DFT results

compound & symmetry & functional & remark & result & observed \\
\hline
ordered La$_4$Sb$_{2.5}$As$_{0.5}$ & I-4 & r2SCAN+rVV10 & - & nearest-neighbour La–As distance 3.06 Å; nearest-neighbour La–Sb distance 3.20 Å & - \\
Cu9V4O18Cl2 & P-1 & r2SCAN meta-GGA & - & m$_h$* along a 2.2 m₀; effective mass of holes at 13° to the c-axis 45 m₀ & - \\
Ta2Ir2SnGe & Pm & r2SCAN meta-GGA & - & E_above_hull 17 meV/atom; cohesive energy (E$_{coh}$) 6.86 eV per atom; ρ 13.78 g/cc; formation energy with SOC -0.649 eV per atom & - \\
Na$_2$AgF$_4$ & P2$_1$/c & r2SCAN meta-GGA & - & modulus of elasticity in shear 17.0 GPa; elastic modulus 45.4 GPa; negative ratio of transverse to axial strain 0.33; ρ 4.03 g/cc; bulk modulus 43.9 GPa; universal anisotropic index 0.96 & - \\
ScPd$_2$Si$_2$ & I4/mmm & r2SCAN meta-GGA & - & unscreened Drude plasma energy 5.37 eV; lowest of the three principal unscreened plasma energies 4.41 eV; ħω of the lowest plasmon 16.44 eV; plasmonic figure of merit −ε′/ε″ at 633 nm 0.19; solar absorptance α$_s$ (opaque) 40 %; daylight transmittance of a 10 nm film 33 % & - \\
V2GeN & R-3m & r2SCAN meta-GGA & - & V/N 12.1 Å³/atom & - \\
Ti3Rh4Au & R-3m & r2SCAN meta-GGA & - & ε′(633 nm) 13; imaginary relative permittivity (2nk) at 633 nm 21 & - \\
VMnCoRu & F-43m & r2SCAN meta-GGA & - & volume-normalised absorption cross-section of a small spherical particle in water over 400–700 nm 6.9 μm²/μm³; volume-normalised absorption cross-section of a small spherical particle in water over 700–1350 nm 2.5 μm²/μm³ & - \\
Sr$_2$FeTaO$_6$ & Fm-3m & r2SCAN+U & - & maximum spin moment within an atomic sphere 4.02 μB & - \\
C$_{11}$H$_9$F$_2$NO$_2$ & P-1 & r2SCAN+rVV10 & - & mean Bader basin volume V$_{Bader}$ of C 9.2 Å3; mean Bader basin volume V$_{Bader}$ of H 5.9 Å3; mean Bader basin volume V$_{Bader}$ of O 15.8 Å3; mean Bader basin volume V$_{Bader}$ of N 12.9 Å3; mean Bader basin volume V$_{Bader}$ of F 16.0 Å3 & - \\
sodium lithium hafnium bromide (NaLiHfBr6) & P-31c, no. 163 & r2SCAN+rVV10 shifted to the HSE06 gap & - & long-wavelength index of refraction 1.92; high-frequency dielectric constant ε$_∞$ 3.67; n at 589 nm 1.97; double refraction at long wavelengths 0.003; birefringence at a wavelength of 589 nm 0.001; reciprocal dispersive power 22 & - \\
Rh4IrGa5 & P4/mmm & r2SCAN meta-GGA & - & mean net atomic charge of Rh from Bader analysis -0.66 e; mean net atomic charge of Ir from Bader analysis -0.91 e; mean net atomic charge of Ga from Bader analysis 0.71 e & - \\
CsCaZrF$_7$ & Cmcm & r2SCAN meta-GGA & - & mean net atomic charge of Cs from Bader analysis 0.94 e; mean net atomic charge of Ca from Bader analysis 1.71 e; mean net atomic charge of Zr from Bader analysis 2.89 e; mean net atomic charge of F from Bader analysis -0.79 e & - \\
pyrochlore iridate Y$_2$Ir$_2$O$_7$ & - & HSE06 hybrid DFT & - & magnitude of the largest Ir magnetic moment within atomic spheres 0.52 μB & - \\
Ag3F4 & I4/mmm & r2SCAN meta-GGA & - & reflectivity (450 nm) 6 %; reflectivity (550 nm) 2 %; reflectivity (633 nm) 0.0 %; reflectivity (650 nm) 1 % & - \\
Sc$_2$AgAu$_4$Al & R-3m & r2SCAN meta-GGA & - & main component V$_{zz}$ of the EFG tensor at Sc 0.29 ×10²¹ V/m²; scandium electric field gradient (EFG) asymmetry parameter 0.00; absolute value of the nuclear quadrupole coupling constant of scandium 1.52 MHz; highest ν$_{NQR}$(Sc) 0.326 MHz; main component V$_{zz}$ of the EFG tensor at Ag -1.28 ×10²¹ V/m²; silver electric field gradient (EFG) asymmetry parameter 0.00 & - \\
Rb$_3$AgTe$_2$ & R-3c & r2SCAN+rVV10 & - & CBM effective mass 0.33 m₀ & - \\
MgCu$_2$Au$_8$ & C2/m & r2SCAN meta-GGA & - & V/N 16.4 Å³/atom & - \\
Sr4Pd2In3 & C2/m & r2SCAN meta-GGA & - & volume-normalised absorption cross-section of a small spherical particle in water over 400–700 nm 35 μm²/μm³; volume-normalised absorption cross-section of a small spherical particle in water over 700–1350 nm 5.4 μm²/μm³ & - \\
MnNiRhSn & F-43m & r2SCAN meta-GGA & - & magnetization M 1.25 Bohr magnetons per atom & MnNiRhSn (L2_1 Heusler, Fm-3m): saturation moment per atom 1.01 μB \\
beta-K$_2$CO$_3$ & C2/c & r2SCAN meta-GGA & - & mean Bader basin volume V$_{Bader}$ of K 19.1 Å3; mean Bader basin volume V$_{Bader}$ of C 3.6 Å3; mean Bader basin volume V$_{Bader}$ of O 17.1 Å3 & - \\
Ba6AsN2Br3 & C2/m & HSE06 hybrid DFT & - & theoretical minimum direct band gap 2.02 eV; theoretical band gap with SOC 2.01 eV & - \\
TiNbCo$_4$ & F-43m & r2SCAN meta-GGA & metallic, and in good metals electrons carry most of the heat & K/μ 2.48; compressional wave velocity 6.06 km s⁻¹; v$_t$ 3.10 km s⁻¹; average elastic wave velocity v$_m$ 3.47 km s⁻¹; θ$_D$ 444 K; κ$_{min}$ 1.3 W/mK & - \\
Zr$_4$ZnSn & P4/mcc & r2SCAN meta-GGA & - & second-order elastic constant C$_{11}$ 154 GPa; second-order elastic constant C$_{12}$ 79.5 GPa; second-order elastic constant C$_{13}$ 81.1 GPa; second-order elastic constant C$_{33}$ 178 GPa; second-order elastic constant C$_{44}$ 77.4 GPa; second-order elastic constant C$_{66}$ 31.9 GPa & - \\